| Formula | Symmetry | Case | Theory | Remark | Result |
|---|---|---|---|---|---|
| the reaction Mo(CH2CHCH2)Cp(CO)2* → Mo(CH2CHCH2)(CO)2* + (Cp)* on Mo(321) precovered with 10.8 NH per nm² | - | 1.67 nm² cell | harmonic transition-state theory on r2SCAN+rVV10//rev-vdW-DF2 | the same calculation in rev-vdW-DF2 missed its lab check on clean surfaces' barriers; the path may rise further; only an estimate, as no saddle converged; may be too fast, as any rise to the separated fragments isn't counted | log10 of the reaction probability per collision from the gas (300 °C, if the layer doesn't block it) -14.9 |
| orthorhombic NiSi | No. 62 | interstitial oxygen atom, additional low-energy O_i geometry, neighbours Si ×2 and Ni ×1, nearest pristine-lattice Si site at 1.32 Å | r2SCAN | - | shortest O-Si distance 1.66 Å; shortest O-Ni distance 1.85 Å |
| outward diffusion of H at the Mo/Si-terminated tetragonal MoSi<sub>2</sub>(110) surface | - | the least strongly bound of 9.3 H/nm² adsorbed atoms (5 per cell), the others staying on the surface, from its preferred site 2.15 to 4.3 Å below the surface up to its preferred site in the top 2.15 Å, without quantum tunnelling | RPBE + harmonic transition-state theory on rescaled rev-vdW-DF2 geometries and vibrations | not checked against measurements | log10 of the rate constant in s⁻¹ (200 °C) 8.3; log10 of the rate constant in s⁻¹ (300 °C) 9.2; log10 of the rate constant in s⁻¹ (400 °C) 9.8 |
| wurtzite Zn0.67Mg0.33O with Sr on 16.7% of the cation sites | - | stress-free, one quasi-random Zn24Mg16Sr8O48 cell | LDA | not checked against measurements | longitudinal sound speed along c at open circuit 6.33 km/s |
| the reaction H2* → 2 H* on Al/Co-terminated CoAl(110) precovered with 14.3 Al per nm² | - | 0.91 nm² cell | optB88-vdW//rev-vdW-DF2 | the same calculation in rev-vdW-DF2 missed its lab check on clean surfaces' barriers; an adsorbed state may be short-lived | activation barrier from the adsorbed reactant 0.70 eV |
| Ni2Al3 | P-3m1 | Ga migration by the vacancy mechanism, on Al's site, paired with a vacancy of Al | RPBE on r2SCAN geometries | the same calculation in r2SCAN missed its lab check; an upper bound | activation energy of diffusion at a fixed vacancy concentration 0.64 eV |
| fcc Cu Σ5(310)[001] symmetric tilt grain boundary with substitutional W | - | GB area per W atom 0.20 nm², pulled perpendicular to the GB at 0 K with Poisson contraction suppressed, GBs spaced 12 Å apart in a 40-site bicrystal of minimum transverse size 3.6 Å | r2SCAN | not checked against measurements; usually a few % past an instability | ideal tensile strength (the highest normal stress) 21.9 GPa |
| a single C adatom on monolayer MoTe2 | - | - | PBEsol | the same calculation in r2SCAN+rVV10 missed its lab check on barriers; a lower route may have been missed; the adatom is metastable, as it's lower once it enters or rearranges the surface; it may sink or react before it hops; assumes that the spin changes freely along the path | hopping diffusion barrier in the easiest direction 1.900 eV |
| chd adsorbed on Rh(111) precovered with 2.5 Me-amd per nm² | - | 1.57 nm² cell, Me-amd: N,N'-dimethylacetamidinate, chd: 1,3-cyclohexadiene | r2SCAN+rVV10//rev-vdW-DF2 | the same calculation in rev-vdW-DF2 missed its lab check on clean surfaces; the slab's lower magnetic state isn't used; the clean surface's cell may differ in width | change in adsorption energy from the clean surface (positive if weaker) 0.56 eV |
| fluorine-terminated (101) surface of α-cristobalite SiO<sub>2</sub> with 4.9 F atoms/nm² | - | C atom (bonded to 3 H and N; one of 8 alike) of intact adsorbed Zr(NMe2)4, areal coverage of 0.61 per square nanometer | HSE06 ΔSCF on r2SCAN+rVV10 geometries | not checked against measurements; at best metastable, as a reacted form is lower | core-level C 1s binding-energy shift (relative to C bonded to 3 H and N in gaseous Zr(NMe2)4, a mean over 8 such atoms) 0.51 eV |
| interstitial C near the nitrided SiO<sub>2</sub>/4H-SiC(11-20) interface | - | 7.3 Å into 4H-SiC from interface 2, bonded to 1 C + 2 Si at charge +2 and to 1 C + 3 Si at charge -2 | TASK | one site in one model; the same calculation in HSE06 missed its lab check | effective correlation energy U (charge +1) 0.49 eV; effective correlation energy U (charge 0) 0.99 eV; effective correlation energy U (charge -1) 0.26 eV |
| Mg_n cluster (n = 5) adsorbed on a 1T-phase HfS<sub>2</sub> monolayer | - | most stable 3D or vertical isomer | r2SCAN+rVV10 | - | shortest Mg-Mg distance within the cluster 2.99 Å; shortest distance to a surface S atom 2.56 Å; net Hirshfeld spin moment on the cluster 0.0 μB; adhesion energy against the free cluster frozen in this shape (positive if bound) 5.80 eV |
| monoclinic HfO2(001) between Ti3AlC(001) electrodes | - | Al atom (bonded to 11 Ti at 2.81 to 2.97 Å; 3.1 Å from the defect's centre; 4.1 Å into the electrode from the electrode's other outer plane) at a Ti vacancy (4.1 Å into the electrode from the electrode's outer plane) in a stack | r2SCAN | one small model of the interface; the stack's own moments are left out | Bader charge of Al (ground state) -1.21 e |
| ZrSiO4 | I41/amd | interstitial Ta, in the lowest form on its migration path | PBEsol | not checked against measurements | relaxation volume (charge +2, Fermi level at the valence band top) 14.6 Å³; relaxation volume (charge +2, Fermi level at the conduction band bottom) 22.9 Å³ |
| single Al adatom on the Al_0.75Mo_0.25 surface alloy on Al(111) (alloyed in the top layer only) | - | - | transition-state theory on RPBE with PBEsol's prefactor | not checked against measurements; the added element's arrangement is assumed; the prefactor is assumed, and may be tenfold off | rate per path of exchange with a surface atom (25 °C) 6.3e+10 s⁻¹; rate per path of exchange with a surface atom (100 °C) 1.4e+11 s⁻¹ |
| α-quartz GeO<sub>2</sub> | No. 152 | interstitial hydrogen atom neighboring germanium-site hafnium, charge +1, C1 symmetry, local vibrational mode: the 2nd highest of 3, a bend or wag of H across its bond to O | r2SCAN | - | share of the mode's kinetic energy (on the defect's H) 0.92; share of the mode's kinetic energy (on an O 1.01 Å from the defect's H) 0.07; angle of the motion from the c axis (for the defect's H) 62 degrees |
| reaction Ir(Me-amd)(CO)2* + O* → Ir(Me-amd)(CO)* + CO2* on Ir(111) precovered with 7.4 O per nm² | - | 1.61 nm² cell, Me-amd: N,N'-dimethylacetamidinate | optB88-vdW//rev-vdW-DF2 | the same calculation in rev-vdW-DF2 missed its lab check on clean surfaces' barriers; the barrier may be too high, as the path starts above the reactants' lowest state; the barrier may be too low, as DFT didn't follow the whole path; DFT didn't follow the whole path | activation barrier from the separately adsorbed reactants 1.62 eV |
| gaseous NbPhF4⁺ | - | doublet, cation of: tetrafluoro(phenyl)niobium | ωB97X-D3(BJ) | - | zero-point energy 2.669 eV |
| a-InGaZnO<sub>4</sub> at a low density of 5.24 g/cm³ | - | Zn atom (with a share of the trapped electrons; neighbours O at 1.95, 2.00 and 2.27 Å; nearest metal Ga at 2.35 Å; 2.57 Å from the defect) at interstitial H (charge -1; as a hydroxyl; nearest metals Zn at 2.6 Å, In at 2.7 Å, Ga at 3.4 Å, Ga at 3.5 Å and Zn at 3.6 Å) | r2SCAN | not checked against measurements; a learned potential made the glass; metals trap two of the electrons, and in HSE06 such forms are almost never as stable as charge +1; includes a lasting rearrangement of the glass; without the cell's charged background, about 0.2 eV higher per unit of positive charge; with the core hole its sign may differ | initial-state Zn 1s binding-energy shift (relative to its element's mean in the defect-free film) 0.96 eV; initial-state Zn 1s binding-energy shift (relative to the same atom without the defect) 0.91 eV |
| amorphous In-Ga-Zn oxide (In:Ga:Zn = 4:1:1) | - | O atom (bonded to 3 In; 3.20 Å from the defect) at an O vacancy (charge +2; the missing O was bonded to 4 In; nearest metals In at 2.2 Å, In at 2.5 Å, In at 2.5 Å, In at 2.6 Å and In at 3.1 Å) | r2SCAN | not checked against measurements; a learned potential made the glass; without the cell's charged background, about 0.2 eV higher per unit of positive charge; with the core hole its sign may differ | initial-state O 1s binding-energy shift (relative to its element's mean in the defect-free film) -0.06 eV; initial-state O 1s binding-energy shift (relative to the same atom without the defect) 0.34 eV |
| tungsten thermal ALD on the W(110) surface by alternating W(CO)<sub>6</sub> and CH<sub>3</sub>CH<sub>2</sub>OH pulses | - | doses: 10 Pa for 2 s then 100 Pa for 10 s, with 5 s purges | a mean-field microkinetic model on rev-vdW-DF2 (worse than guessing on published processes) | this model missed its lab check; the model has no sink for the precursor's carbon, so any that stays limits growth; no growth of W, with solid C favoured; that may be false, as this functional puts deposition too far uphill | net W growth per cycle (100 °C) 0.00 atoms/nm²; net W growth per cycle (200 °C) 0.00 atoms/nm²; net W growth per cycle (300 °C) 0.00 atoms/nm²; net W growth per cycle (400 °C) 0.00 atoms/nm² |
| monoclinic HfO2 | P21/c | Si on Hf's site next to interstitial Cu, charge 0, spin 1/2, about C1 symmetry, nucleus: O with 1 Cu at 2.08 Å and 3 Hf at 2.11 to 2.17 Å, 2.08 Å from the atom with the most spin | r2SCAN on HSE06 geometries | - | net spin on the atom (in its Voronoi cell) 0.054 electrons |
| In-Ga-O in the amorphous phase (In:Ga at. ratio 1:1) | - | In atom (bonded to 5 O and 1 H; to 5 O without the defect; 2.29 Å from the defect) at interstitial H (charge -1; as H on metal; nearest metals Ga at 1.5 Å, In at 2.3 Å, Ga at 3.2 Å, In at 3.3 Å and Ga at 3.3 Å) | HSE06 on r2SCAN geometries | such values missed their lab check, which had only other elements; a learned potential made the glass; usually not the lowest form at this charge | quadrupole coupling C_Q of ¹¹⁵In -305 MHz |
| cubic ordered AlSb<sub>0.125</sub>As<sub>0.875</sub> | No. 216 | aluminum-site tungsten, ordered-alloy host, Wyckoff position 16e, coordinated by 3 As and 1 Sb (mean bond length 2.49 Å) | DD-RSH-CAM | spin-orbit coupling matters here, and is left out; less sure for a partly filled d or f shell; a charge may not be stable | transition level above valence band (0/-1) 1.73 eV; transition level below conduction band (0/-1) 0.05 eV |
| amorphous oxide with a metal composition of In:Ga:Zn = 1:4:1 | - | O atom (bonded to 2 Ga and 1 Zn; 2.83 Å from the defect) at an O vacancy (charge 0; the missing O was bonded to 3 Ga; nearest metals Ga at 1.2 Å, Ga at 1.7 Å, Ga at 3.0 Å, Zn at 3.1 Å and Ga at 3.5 Å) | r2SCAN | such values missed their lab check; a learned potential made the glass | quadrupole coupling C_Q of ¹⁷O 4.23 MHz; field-gradient asymmetry η 0.46 |
| gas-phase ligand substitution of IrCl3 with SiH3N(CH3)2, giving Ir(N(CH3)2)Cl2 and releasing SiH3Cl | - | - | PBE0-D3(BJ)//ωB97X-D3(BJ) | not checked against measurements; strong spin-orbit coupling is left out | activation enthalpy at 298 K (from separated reactants, triplet path) -76.6 kJ/mol |
| ZB GaAs | - | arsenic-site chlorine, spin magnetic moments of 0 and 1 μB in charge states +2 and +1, respectively | HISS | one charge is never the lowest (negative U); such barriers missed their lab check, and real ones can be far lower | classical capture barrier from the configuration-coordinate curves (electron capture at charge +2) 0.05 eV; classical capture barrier from the configuration-coordinate curves (hole capture at charge +1) 0.40 eV |
| clean wurtzite ZnO(10-10) | - | surface O atom (bonded to 4 Zn; 0.1 Å below the adsorbate-free surface's top heavy atom) beside the adsorbed product of the step WF6 → WF5* + F*, areal coverage of 0.75 per square nanometer | r2SCAN on r2SCAN+rVV10 geometries | the product may have lower forms | Bader charge of O (ground state) -1.26 e; Bader charge of O (with the core hole, counting its charge) -0.79 e |
| 2D TaOClBr of NbOI<sub>2</sub> type with alternating Cl–Br bridge order and metal pairing across Cl | - | initialized with a polar distortion and relaxed | PBEsol | the same calculation in r2SCAN+rVV10 missed its lab check; it has no polar well | polar displacement of the metals along the metal-oxygen chain axis 0.000 Å |
| antipolar Pbca-HfO<sub>2</sub> with 12.5% of the host cations replaced by yttrium and 3.12% of the oxygen sites left vacant to compensate | - | in-plane lattice fixed to the polar phase's (001) plane at 0% biaxial strain, most stable orientation of this phase, one Hf<sub>28</sub>Y<sub>4</sub>O<sub>62</sub> special quasirandom structure | r2SCAN+rVV10 | - | volume per cation site 33.83 Å³; mean in-plane stress (positive if tensile) 0.8 GPa |
| beta-Ga2O3 | C2/m | Mg on Ga's site next to Si on Ga's site, charge +1, spin 1/2, on the Ga site with 4 O at a mean 1.84 Å and the Ga site with 6 O at a mean 2.00 Å, about C1 symmetry, nucleus: Ga with 4 O at 1.82 to 1.86 Å, 3.27 Å from the atom with the most spin | r2SCAN on HSE06 geometries | the isotropic part lacks core polarization; in a test radical the isotropic part was over 25% off the all-electron value | isotropic ⁶⁹Ga hyperfine coupling a -7.46 MHz; axial ⁶⁹Ga hyperfine coupling b (A∥ = a + 2b) 0.38 MHz |
| gas-phase formation of F⁻ and ZrF<sub>3</sub>(AsH<sub>3</sub>) from the loosely held adduct ZrF<sub>4</sub>(AsH<sub>3</sub>)⁻ | - | - | ωB97M-V//ωB97X-D3(BJ) | not checked against measurements | dissociation energy at 0 K 3.85 eV |